DFT results

formula  space group  system  method  remark  result
L10 AuCu  P4/mmm  -  DFT-LDA  -  density of states within about 0.4 eV of the Fermi level 0.281 states/eV per atom
trigonal Al3CuNiPdY3  P3, trigonal  neutral missing Y atom, supercell size: 27 atoms  DFT (r2SCAN)  -  density of states within about 0.4 eV of the Fermi level 0.645 states/eV per atom
tetragonal CaIn4Ti2  I4/mmm, tetragonal  -  DFT (r2SCAN)  -  density of states within about 0.4 eV of the Fermi level 0.776 states/eV per atom; shear modulus (Hill average) 43.77 GPa; Young's modulus (Hill average) 109.9 GPa; elastic constant C11 117.8 GPa; elastic constant C12 61.91 GPa; elastic constant C13 48.18 GPa
hexagonal Ge6Ni6V  P6/mmm, hexagonal  -  DFT (PBEsol)  -  density of states within about 0.4 eV of the Fermi level 0.581 states/eV per atom; spin polarisation near the Fermi level -11.57 %; shear modulus (Hill average) 78.75 GPa; Young's modulus (Hill average) 204.6 GPa; elastic constant C11 249.0 GPa; elastic constant C12 115.5 GPa
Sc2AsTe  P63/mmc  -  DFT-LDA  -  density of states within about 0.4 eV of the Fermi level 0.477 states/eV per atom
monoclinic PPt6Y2  C2/m, monoclinic  -  DFT (r2SCAN)  -  density of states within about 0.4 eV of the Fermi level 0.356 states/eV per atom
monoclinic CoSi  P2_1/c, monoclinic  -  HISS  -  density of states within about 0.4 eV of the Fermi level 0.099 states/eV per atom
YPd6Sb4  P-6m2  neutral Sb vacancy (6-fold site), 33-atom cell  hybrid DFT (HSE06)  -  density of states within about 0.4 eV of the Fermi level 0.365 states/eV per atom
trigonal AlC2N2Nb3  P3m1, trigonal  neutral missing N atom (next to 1 Al and 3 Nb), supercell size: 32 atoms  rMS-RPBEl  -  density of states within about 0.4 eV of the Fermi level 0.408 states/eV per atom
tetragonal Ga16NiPt11Sr4  I4mm, tetragonal  -  DFT (PBEsol)  -  density of states within about 0.4 eV of the Fermi level 0.433 states/eV per atom
orthorhombic Cu3Ni2Pt9W2  Fmm2, orthorhombic  -  DFT (PBEsol)  -  density of states within about 0.4 eV of the Fermi level 0.788 states/eV per atom; energy of mixing from WPt6Ni and WCu6Ni in the P4/mmm structure -59.64 meV/atom
ZrNbB2  C2  -  hybrid DFT (HSE06)  -  density of states within about 0.4 eV of the Fermi level 0.285 states/eV per atom
NiZnAs  F-43m  Al substituting for Zn, 1 in 8  DFT-LDA  -  density of states within about 0.4 eV of the Fermi level 0.382 states/eV per atom
A15 GeNb3  -  Li dopant on a Ge site, 6.25% Li substitution  DFT (PBEsol)  doubtful: the average over energy may be far from the value at the Fermi level itself, and can even change the other way  density of states within about 0.4 eV of the Fermi level 1.092 states/eV per atom
tetragonal Ge2Ni2Zr  P4/nmm, tetragonal  -  rMS-RPBEl  -  density of states within about 0.4 eV of the Fermi level 0.522 states/eV per atom
tetragonal AlV2  I4/mmm, tetragonal  -  DFT (r2SCAN)  -  density of states within about 0.4 eV of the Fermi level 0.891 states/eV per atom
tetragonal Fe4Ge2Zr  P4_2/mnm, tetragonal  -  HISS  -  density of states within about 0.4 eV of the Fermi level 0.319 states/eV per atom; spin polarisation near the Fermi level -41.32 %; largest spin moment on one atom 3.142 μB
tetragonal Nb5Se4  I4/m, tetragonal  Sn dopant on a Nb site (12-fold site), 1 of 15 replaced  DFT (r2SCAN)  -  density of states within about 0.4 eV of the Fermi level 0.558 states/eV per atom
tetragonal B2NRh2Sr  I4/mmm, tetragonal  K dopant on a Sr site, 1 of 5 replaced  AM05  -  density of states within about 0.4 eV of the Fermi level 0.362 states/eV per atom
rhombohedral In2N3Ti5  R-3m, rhombohedral  Ge dopant on an In site, 1 of 8 replaced  DFT-LDA  -  density of states within about 0.4 eV of the Fermi level 0.527 states/eV per atom
rhombohedral CCr2N3Ti2  R-3m, rhombohedral  neutral C-on-N antisite defect (next to 6 Ti), supercell size: 32 atoms  DFT (r2SCAN)  -  density of states within about 0.4 eV of the Fermi level 0.470 states/eV per atom; spin polarisation near the Fermi level 40.49 %; net spin moment of the cell 19.18 μB; largest spin moment on one atom 2.358 μB
Ta3Ni2  I4/mmm  -  DFT (PBEsol)  -  density of states within about 0.4 eV of the Fermi level 0.799 states/eV per atom
Fe2Ir4Pt3  C2/m  -  TM  not the ground state  density of states within about 0.4 eV of the Fermi level 1.032 states/eV per atom; spin polarisation near the Fermi level 4.42 %; largest spin moment on one atom 2.815 μB
MoAl12  Im-3  Be substituting for Al, 1 in 48  hybrid DFT (HSE06)  doubtful  density of states within about 0.4 eV of the Fermi level 0.272 states/eV per atom
tetragonal GaInS2  I4/mcm, tetragonal  -  r2SCAN+SOC  -  density of states within about 0.4 eV of the Fermi level 0.089 states/eV per atom
tetragonal BNiRh2Sc  P4/mmm, tetragonal  Ru dopant on a Rh site, 1 of 12 replaced  DFT-LDA  -  density of states within about 0.4 eV of the Fermi level 0.432 states/eV per atom
C54 TiSi2  Fddd  Sn substituting for Ti, 1 in 12  DFT (r2SCAN)  -  density of states within about 0.4 eV of the Fermi level 0.355 states/eV per atom
trigonal MoNbW4  P3m1, trigonal  neutral missing W atom (next to 3 Mo, 2 Nb and 3 W), supercell size: 36 atoms  DFT (r2SCAN)  -  density of states within about 0.4 eV of the Fermi level 0.481 states/eV per atom
BaMg6Ag4  P-6m2  neutral Ag-on-Mg antisite (12-fold site), 33-atom cell  hybrid DFT (HSE06)  -  density of states within about 0.4 eV of the Fermi level 0.467 states/eV per atom
Sc3Ti5N8  R-3m  -  r2SCAN+rVV10  -  density of states within about 0.4 eV of the Fermi level 0.341 states/eV per atom
cubic Al2OZr3  P4_132, cubic  -  DFT-LDA  -  density of states within about 0.4 eV of the Fermi level 0.511 states/eV per atom
hexagonal Ge2Pt2Zn3  P6_3/mmc, hexagonal  In dopant on a Zn site (9-fold site), 1 of 18 replaced  DFT (r2SCAN)  -  density of states within about 0.4 eV of the Fermi level 0.268 states/eV per atom